HSEsol run on rhombohedral La2CuAl6Si4 (lanthanum copper aluminum silicide) (R-3m, #166), (10-11) facet, 7.2 Å slab finished: WF = 3.56 eV